[DFT-r2SCAN] YSc4In5 in P4/mmm, #123: G = 31.8 GPa, Young's modulus (Y) = 82.8 GPa, negative ratio of transverse to axial strain = 0.30, mass per unit volume = 6.07 g/cm^3, bulk modulus B = 69.3 GPa, universal anisotropy index A^U = 3.0
[DFT-r2SCAN] LaMg4Cu2 in P42/mnm, #136: avg. Bader vol. (La) = 26.2 Å³, avg. Bader vol. (Mg) = 9.1 Å³, avg. Bader vol. (Cu) = 42.4 Å³
[r²SCAN+rVV10] MgGaAlTe3Se in P1, #1: Vzz(Se) = -17.7 ×10²¹ V/m², EFG asymmetry parameter η at the Se site = 0.90
[DFT-r2SCAN] Mg2Pt3Al in Cmmm, #65 (remark: metallic, and in good metals electrons carry most of the heat): bulk modulus divided by modulus of rigidity = 1.99, vl = 4.62 km/s, sound velocity vT (shear mode) = 2.53 km/s, Debye sound velocity vD = 2.82 km/s, T_Debye = 340 K, κL,min = 0.88 W/mK
[r²SCAN+rVV10] As2Se2S in C2/m, #12: n-type DOS effective mass = 0.29 m_e, NC (300 K) = 4e+18 cm⁻³, energy separation between the two lowest conduction bands = 0.53 eV, hole effective mass mp* = 0.76 m_e, effective hole mass for density of states calculations = 1.3 m_e, effective density of states in the valence band at 300 K = 3.9e+19 cm⁻³
[DFT-r2SCAN] YNiCuAl in R3m, #160: real part of the relative permittivity at 633 nm = -4.5, imaginary dielectric function ε2(633 nm) = 13
[DFT-r2SCAN] GdZn2 in Imma, #74: unscreened free-electron (Drude) plasma energy = 3.86 eV, lowest bare plasma energy over all polarisations = 3.56 eV, first (lowest) plasmon energy = 13.09 eV, −Re(ε)/Im(ε) at a wavelength of 633 nm = 0.40, solar absorptance of an opaque sample = 40 %, VLT (10 nm film) = 33 %
[r²SCAN+rVV10] Na2HfGeTe4 in P2/m, #10: average volume per atom = 28 A^3/atom
[r²SCAN+rVV10] BaCu in P63/mmc: Ba 5p orbital occupancy per atom = 6.0, centre of gravity of the occupied Ba 5p states with respect to the Fermi energy = -14.26 eV, Cu 3d orbital occupancy per atom = 9.9, centre of gravity of the occupied Cu 3d states with respect to the Fermi energy = -3.00 eV
[DFT-r2SCAN] Sc3Ir5B2 in P4/mbm, #127: plasma frequency = 1.85 eV, Fermi-surface rms average of vF = 3.66 ×10⁵ m/s, electrical resistivity times electron MFP = 59.1 ×10⁻¹⁶ Ω m², ħω_p,min = 1.70 eV, plasma frequency along the direction where it is highest = 2.13 eV, best-axis ρλ = 36.1 ×10⁻¹⁶ Ω m²
[DFT-r2SCAN] La2AuAl in P21/m, #11: color coordinate L* = 81, CIE 1976 a* coordinate = -3, b* = 8, metric chroma C*ab = 8
[DFT-HSE06] RbPrW2O8 in C2/c (remark: 4f levels left out): calculated minimum vertical gap between the valence and conduction bands = 5.33 eV, calculated band-gap energy (incl. SOC) = 5.27 eV, calculated spin-orbit-corrected direct band-gap energy = 5.28 eV
[DFT-r2SCAN] V2RhC in R3m, #160: G = 95.3 GPa, Young's modulus (Y) = 254 GPa, negative ratio of transverse to axial strain = 0.33, mass per unit volume = 7.92 g/cm^3, bulk modulus B = 255 GPa, universal anisotropy index A^U = 0.42
[DFT-r2SCAN] Sr6ZnGa3 in P21/m, #11: dNN(Ga–Ga) = 2.59 Å, minimum Sr–Ga interatomic distance = 3.24 Å, minimum Sr–Zn interatomic distance = 3.38 Å
[DFT-r2SCAN] BaNi9As5 in P63/mmc, #194: Vzz(Ba) = -0.97 ×10²¹ V/m², EFG asymmetry parameter η at the Ba site = 0.00, magnitude of the Ba quadrupole coupling constant = 5.56 MHz, highest-frequency Ba NQR line = 2.78 MHz
[r²SCAN shifted to the HSE06 gap] LiSr2Be(B2O5)(BO3) in P21/c, #14: n (λ = 589 nm, E at 34° to c) = 1.62, RI at 589 nm (along b) = 1.63, real part of the refractive index at 589 nm with the electric field 18° off the a axis = 1.66
[DFT-r2SCAN] RbBeAsO4 in Pna21: hole effective mass along the a axis = 2.3 m_e, hole effective mass along [010] = 3.4 m_e, mh* (∥ c) = 13 m_e
[DFT-r2SCAN] HfFeNiAl in F-43m: color coordinate L* = 73, CIE 1976 a* coordinate = 2, b* = 6, metric chroma C*ab = 6
[r²SCAN+rVV10] TiS3 in Cmcm, #63: slope of Eg versus pressure = -18.4 meV/GPa, calculated volumetric deformation potential of the energy gap = 0.67 eV, calculated hydrostatic deformation potential of the lowest direct gap (dE/d ln V) = 0.67 eV, bulk modulus B = 36.6 GPa
[DFT-r2SCAN] La12Ni6Si in Im-3, #204: magnitude of the Ni quadrupole coupling constant = 26.8 MHz, highest-frequency Ni NQR line = 13.8 MHz, Vzz(Si) = 0.00 ×10²¹ V/m²
[DFT-r2SCAN] TiIrPdGa in I-4m2, #119: E_f = -0.8 eV per atom
[DFT-r2SCAN] Ba3Mg7Ge4 in C2/m, #12: ⟨ε2^inter⟩ (800–2500 nm) = 22
[DFT-r2SCAN] BaMnAl4 in Pmma: N(EF) = 0.29 per eV per atom
[DFT-HSE06] RaZn(CO3)F2 in P63/m, #176: calculated minimum vertical gap between the valence and conduction bands = 6.85 eV, calculated band-gap energy (incl. SOC) = 6.80 eV, calculated spin-orbit-corrected direct band-gap energy = 6.84 eV